Computed values

[DFT (r2SCAN)] Al5MnY (space group P4/mmm, #123): closest Mn–Al contact distance = 2.53 Å, Al–Al nearest-neighbor distance = 2.66 Å, closest Y–Al contact distance = 3.01 Å
[DFT (r2SCAN)] Li3AlSiO5 (space group Pna21): mh* (∥ c) = 4.6 m_e, hole effective mass along the a axis = 6.7 m_e, m*h,b = 33 m_e
[DFT (r2SCAN)] Ga2IrRuLa (space group I-4m2, #119), 193Ir Mössbauer effect: δ(Ir) relative to metallic Ir = 0.03 mm/s
[hybrid DFT (HSE06)] BiSc2As (space group P6_3/mmc, #194): theoretical bandgap = 0.00 eV